Simulation summary

Within r2SCAN+rVV10, C6H2K2N2O4 in Pnma, no. 62 is found to have a theoretical E_g (direct) of 2.61 eV.

Within r2SCAN, intermetallic TiFeSn in Pnma, no. 62 is found to have a single-crystal elastic constant C44 of 60.5 GPa, a single-crystal elastic constant C55 of 65.2 GPa and a single-crystal elastic constant C66 of 60.4 GPa.

La3Si3Cl2 in C2/m was studied in r2SCAN+rVV10, where its single-crystal elastic constant C44 equals 53.5 GPa, its single-crystal elastic constant C55 equals 36.2 GPa, its single-crystal elastic constant C66 equals 35.1 GPa, its single-crystal elastic constant C15 equals 6.0 GPa, its single-crystal elastic constant C25 equals 3.1 GPa and its single-crystal elastic constant C35 equals -6.2 GPa.

Within r2SCAN, intermetallic TiPt9Cu2 in P4/mmm, no. 123 is found to have a distance between the nearest platinum and copper atoms of 2.71 Å, a smallest platinum–platinum separation d_min of 2.74 Å and a distance between the nearest titanium and platinum atoms of 2.74 Å.

Within r2SCAN, intermetallic Y3IrPt2In3 in P-62m, no. 189 is found to have a single-crystal elastic constant C11 of 156 GPa, a single-crystal elastic constant C12 of 95.5 GPa, a single-crystal elastic constant C13 of 97.5 GPa, a single-crystal elastic constant C33 of 124 GPa and a single-crystal elastic constant C44 of 47.5 GPa.

Cs2ThBr4Cl2 in C2/m, no. 12 was studied in r2SCAN+rVV10 shifted to the HSE06 gap, where its principal index of refraction at λ = 589 nm with vibration direction 37° from c equals 1.80, its 589 nm refractive index along an indicatrix axis inclined at 35° to a equals 1.83 and its n (E ∥ b, λ = 589 nm) equals 1.84.

Ba3Pd7In2 in R-3m was studied in r2SCAN, where its Re(ε) at 633 nm equals 1.5 and its absorptive part ε_2 of the complex permittivity for 633 nm light equals 17.

Rh2B in Pnma was studied in r2SCAN, where its Re(ε) at 633 nm equals -6.5 and its absorptive part ε_2 of the complex permittivity for 633 nm light equals 27.

Within r2SCAN, YGaO3 (yttrium gallium oxide) in R-3c, no. 167 is found to have a m*_DOS (electrons) of 0.55 mₑ, an electron effective density of states (Nc) at 300 K of 1e+19 cm^-3, an E_CB2 − E_CB1 of 0.48 eV, a m_h of 2.2 mₑ, a density of states effective mass of holes of 6.8 mₑ and an effective density of states at the valence band edge at 300 K of 4.4e+20 cm^-3.

Na2LiAlP2 (sodium lithium aluminum phosphide) in Cmce, no. 64 was studied in r2SCAN, where its shear modulus μ equals 30.8 GPa, its tensile modulus equals 74.8 GPa, its Poisson coefficient equals 0.21, its crystal density equals 2.09 g cm⁻³, its bulk modulus under hydrostatic loading equals 43.5 GPa and its universal anisotropy index (5G_V/G_R + K_V/K_R − 6) equals 0.29.

CuMoO3F2 in P21/m, no. 11 was studied in r2SCAN, where its shear modulus μ equals 42.1 GPa, its tensile modulus equals 107 GPa, its Poisson coefficient equals 0.27, its crystal density equals 4.60 g cm⁻³, its bulk modulus under hydrostatic loading equals 72.0 GPa and its universal anisotropy index (5G_V/G_R + K_V/K_R − 6) equals 2.3.

Within r2SCAN+rVV10, C16H13BrO in P-1 is found to have a Br quadrupolar coupling magnitude of 540 MHz and a max. NQR freq. (Br) of 271 MHz.

SrPtF6 (strontium platinum fluoride) in R-3, no. 148 was studied in r2SCAN + spin-orbit coupling, where its SO split-off energy equals 0.69 eV, its VB spin splitting equals 0.00 meV, its valence-band spin-splitting strength α_v equals 0.00 eV Å, its spin splitting of the conduction band equals 0.00 meV and its spin-splitting coefficient α for conduction electrons equals 0.00 eV Å.

Within r2SCAN, PrGa2 in P6/mmm is found to have an electronic DOS at the Fermi energy of 0.41 per eV per atom.

Ca4Ce3NpN8 (calcium cerium neptunium nitride) in R-3m, no. 166 was studied in r2SCAN, where its V/N equals 16 A^3/atom.

C3H4KN3OS3 in P-1, no. 2 was studied in r2SCAN+rVV10, where its single-crystal elastic constant C11 equals 20.4 GPa, its single-crystal elastic constant C12 equals 13.1 GPa, its single-crystal elastic constant C13 equals 11.8 GPa, its single-crystal elastic constant C22 equals 51.3 GPa, its single-crystal elastic constant C23 equals 13.1 GPa and its single-crystal elastic constant C33 equals 36.6 GPa.